At the LDA level, intermetallic Pd5Li [Cmmm] shows a density of states N(E) averaged over approximately EF ± 0.2 eV of 1.182 states/eV per atom. According to SCAN, SrAg5Ga [I-4m2] has a density of states N(E) averaged over approximately EF ± 0.2 eV of 0.349 states/eV per atom. At the r²SCAN+D3(BJ) level, intermetallic TiIrAuCu [Pmmm] (cell parameters taken from TiIrRhCu) shows a density of states N(E) averaged over approximately EF ± 0.2 eV of 0.675 states/eV per atom, an average Fermi velocity of 3.235 10⁵ m/s, an intraband plasma frequency ωp (isotropic average) of 4.182 eV and a directionally averaged resistivity–mean free path product of 11.33 10⁻¹⁶ Ω m². According to HSEsol, intermetallic WPd2 [I4/mmm] has a density of states N(E) averaged over approximately EF ± 0.2 eV of 0.363 states/eV per atom and an average Fermi velocity of 2.627 10⁵ m/s. According to GGA-PBEsol, BaIn2AgZn [I4mm] (on the lattice of BaMg2AgZn) has a density of states N(E) averaged over approximately EF ± 0.2 eV of 0.525 states/eV per atom. At the GGA-PBEsol level, the copper antimonide Cu4Sb [I4/m] shows a density of states N(E) averaged over approximately EF ± 0.2 eV of 0.293 states/eV per atom. According to GGA-PBEsol, intermetallic PtAu [P6_3/mmc] has a density of states N(E) averaged over approximately EF ± 0.2 eV of 0.586 states/eV per atom, an average Fermi velocity of 6.292 10⁵ m/s, an intraband plasma frequency ωp (isotropic average) of 6.654 eV, an in-plane Drude plasma frequency of 7.097 eV, a c-axis unscreened plasma energy of 5.663 eV and a directionally averaged resistivity–mean free path product of 8.484 10⁻¹⁶ Ω m². According to r²SCAN, VP2 [C2/m] (-1.6% uniaxial strain along [001]) has a density of states N(E) averaged over approximately EF ± 0.2 eV of 0.121 states/eV per atom, an elastic strain energy of 3.614 meV/atom and a uniaxial stress (tension positive) of -5.376 GPa. At the LDA level, intermetallic CaHf2Ir2 [I4/mmm] shows a density of states N(E) averaged over approximately EF ± 0.2 eV of 0.654 states/eV per atom. According to MS-B86bl, intermetallic Ti2Ru [P-3m1] has a density of states N(E) averaged over approximately EF ± 0.2 eV of 0.649 states/eV per atom, a spin polarization ratio near the Fermi energy of 3.82 % and a maximum spin magnetic moment on a single atom of 1.158 Bohr magnetons. According to r²SCAN, intermetallic Nb5Ni [Cmmm] (+2% (001) biaxial strain, out-of-plane dimension fixed) has a density of states N(E) averaged over approximately EF ± 0.2 eV of 1.013 states/eV per atom, an elastic strain energy of 16.42 meV/atom and an avg. in-plane stress (+ = tension) of 7.372 GPa. According to r²SCAN-L, intermetallic SrZnSn [P6_3/mmc] has a density of states N(E) averaged over approximately EF ± 0.2 eV of 0.231 states/eV per atom. According to OFR2, Sc4AsSb2Bi [P2/m] has a density of states N(E) averaged over approximately EF ± 0.2 eV of 0.159 states/eV per atom. At the SOGGA level, CaRuCu2 [R3m] shows a density of states N(E) averaged over approximately EF ± 0.2 eV of 0.748 states/eV per atom and an average Fermi velocity of 2.350 10⁵ m/s. At the GGA-PBEsol level, intermetallic Mn3FeRh2 [P4/mmm] shows a density of states N(E) averaged over approximately EF ± 0.2 eV of 0.809 states/eV per atom, a spin polarization ratio near the Fermi energy of 73.20 %, a Voigt–Reuss–Hill shear modulus of 103.2 GPa, a polycrystalline Young's modulus (Hill) of 266.8 GPa, an elastic stiffness c11 of 298.3 GPa and an elastic stiffness c12 of 168.0 GPa. According to HSE, intermetallic Sr2Au3Ga [Pmm2] has a density of states N(E) averaged over approximately EF ± 0.2 eV of 0.457 states/eV per atom. According to GGA-PBEsol, CaYPt2 [P4/mmm] (-1.5% uniaxial strain along [001]) has a density of states N(E) averaged over approximately EF ± 0.2 eV of 0.411 states/eV per atom, an average Fermi velocity of 7.200 10⁵ m/s, an elastic strain energy of 1.111 meV/atom and a uniaxial stress (tension positive) of -1.280 GPa. At the GGA-PBEsol level, the yttrium germanide YGe3 [Cmcm] (uniaxial strain ε = -2% along [010]) shows a density of states N(E) averaged over approximately EF ± 0.2 eV of 0.330 states/eV per atom, an elastic strain energy of 3.146 meV/atom and a uniaxial stress (tension positive) of -2.479 GPa. At the GGA-PBEsol level, intermetallic Rh3Al5 [Fmm2] shows a density of states N(E) averaged over approximately EF ± 0.2 eV of 0.421 states/eV per atom. At the HSE level, intermetallic TaRh3 [P6_3/mmc] shows a density of states N(E) averaged over approximately EF ± 0.2 eV of 0.517 states/eV per atom. According to mTASK, the ruthenium aluminum silicide Ru2AlSi [Fm-3m] has a density of states N(E) averaged over approximately EF ± 0.2 eV of 0.359 states/eV per atom and an average Fermi velocity of 7.283 10⁵ m/s. According to GGA-PBEsol, NbSe [P63/mmc] has a density of states N(E) averaged over approximately EF ± 0.2 eV of 0.732 states/eV per atom and an average Fermi velocity of 4.984 10⁵ m/s. According to TM, V5In [Cmmm] (on the lattice of V5Al) has a density of states N(E) averaged over approximately EF ± 0.2 eV of 0.793 states/eV per atom. According to GGA-PBEsol, intermetallic TiMoRu6 [P4/mmm] has a density of states N(E) averaged over approximately EF ± 0.2 eV of 1.157 states/eV per atom, a Voigt–Reuss–Hill shear modulus of 140.3 GPa, a polycrystalline Young's modulus (Hill) of 363.6 GPa, an elastic stiffness c11 of 424.8 GPa, an elastic stiffness c12 of 235.2 GPa and an elastic stiffness c13 of 233.5 GPa. According to r²SCAN, the vanadium indium nitride V2InN [R-3m] has a density of states N(E) averaged over approximately EF ± 0.2 eV of 0.889 states/eV per atom, an average Fermi velocity of 3.203 10⁵ m/s, an intraband plasma frequency ωp (isotropic average) of 4.846 eV, an in-plane Drude plasma frequency of 4.799 eV, a c-axis unscreened plasma energy of 4.940 eV and a directionally averaged resistivity–mean free path product of 8.210 10⁻¹⁶ Ω m². According to WC, intermetallic CuSn2 [R-3m] (cell parameters taken from AuSn2) has a density of states N(E) averaged over approximately EF ± 0.2 eV of 0.504 states/eV per atom. At the rev-vdW-DF2 level, intermetallic CaLaRu2Sn2 [P4mm] ((001) biaxial strain, ε = +4.5%) shows a density of states N(E) averaged over approximately EF ± 0.2 eV of 0.627 states/eV per atom, an elastic strain energy of 48.92 meV/atom and an avg. in-plane stress (+ = tension) of 6.610 GPa. At the GGA-PBEsol level, the chromium molybdenum vanadium nitride Cr2MoVN4 [P3m1] shows a density of states N(E) averaged over approximately EF ± 0.2 eV of 0.542 states/eV per atom, a Voigt–Reuss–Hill shear modulus of 249.4 GPa, a polycrystalline Young's modulus (Hill) of 610.8 GPa, an elastic stiffness c11 of 654.9 GPa, an elastic stiffness c12 of 178.7 GPa and an elastic stiffness c13 of 209.1 GPa. At the LDA level, intermetallic Ti3MnFe2 [P4/mmm] shows a density of states N(E) averaged over approximately EF ± 0.2 eV of 0.759 states/eV per atom and a maximum spin magnetic moment on a single atom of 0.069 Bohr magnetons. At the LDA level, Mo3SSe2Te3 [P3m1] shows a density of states N(E) averaged over approximately EF ± 0.2 eV of 0.429 states/eV per atom. According to HSE, CSi2Ge2 [Cm] has a density of states N(E) averaged over approximately EF ± 0.2 eV of 0.022 states/eV per atom. According to HSE, intermetallic TiTaMg2 [P4/mmm] has a density of states N(E) averaged over approximately EF ± 0.2 eV of 0.643 states/eV per atom, a spin polarization ratio near the Fermi energy of -9.02 % and a maximum spin magnetic moment on a single atom of 1.339 Bohr magnetons.